DFT results

Crystal  Symmetry  System  Functional  Frequency below which heat is carried (50%) [cm-1]  Frequency below which heat is carried (90%) [cm-1]
MgZnGeO4  P4122  absolute temperature 600 K  DFT (r2SCAN)  62  128
Fe3TeO8  P2  absolute temperature 300 K  r2SCAN+U  80  207
Ba3Se2S  P-3m1  absolute temperature 300 K  r2SCAN+rVV10  53  91
bismuth magnesium vanadium oxide (BiMgVO5)  P21/c  absolute temperature 300 K  DFT (r2SCAN)  39  146
manganese indium fluoride (MnIn2F8)  C2/m  absolute temperature 300 K  r2SCAN+U  57  192
MnPtSe4  C2/m  at 600 K  r2SCAN+rVV10  56  107
copper zinc chromium selenide (CuZnCr4Se8)  F-43m  absolute temperature 600 K  DFT (r2SCAN)  47  107
Cu3O2F2  P21/c  at 300 K  DFT (r2SCAN)  49  145
MnVO3  P-1  at 300 K  r2SCAN+U  79  223
cobalt iron silicide (Co2FeSi)  Fm-3m  absolute temperature 300 K  DFT (r2SCAN)  157  256
ScSbSe3  P21/m  absolute temperature 600 K  r2SCAN+rVV10  32  90
Dy2OS2  P21/c  absolute temperature 300 K  DFT (r2SCAN)  44  129
Ru2Al3  I4/mmm  at 600 K  DFT (r2SCAN)  98  205
CoSnTeO6  P-31c  at 600 K  r2SCAN+U  70  257
Sr7Hf(BO3)6  R-3  at 300 K  DFT (r2SCAN)  37  160
Dy3CuSiS7  P63  absolute temperature 300 K  DFT (r2SCAN)  39  92
silver beryllium tin telluride (Ag2BeSnTe4)  I-42m  absolute temperature 300 K  r2SCAN+rVV10  25  58
potassium calcium magnesium antimonide (K2CaMgSb2)  P-4m2  absolute temperature 600 K  r2SCAN+rVV10  40  103
strontium nickel oxide (Sr4NiO6)  R-3c  absolute temperature 600 K  r2SCAN+U  61  209
Sr-åkermanite (Sr2MgSi2O7)  -  absolute temperature 600 K  DFT (r2SCAN)  58  490
HfZr3O8  P-1  at 300 K  DFT (r2SCAN)  74  276
barium magnesium oxide (BaMg2O3)  Immm  absolute temperature 600 K  DFT (r2SCAN)  117  414
barium hafnium vanadium oxide (Ba3HfV2O9)  C2  absolute temperature 300 K  r2SCAN+U  63  205
HfZr2Ni4Bi2Sb2  I-42m  absolute temperature 600 K  DFT (r2SCAN)  48  124